Compound, Symmetry, Method, N(E) within ~0.2 eV of EF [states/eV per atom]
BaHfO6Ti2, "P4/mmm, tetragonal", LAK, 0.488